{"formula": "Hf4Zr3C2N5", "sg": "P1", "xc": "HSEsol", "mean density of states in a window of roughly ±0.4 eV centred on E_F [states/eV per atom]": 0.233}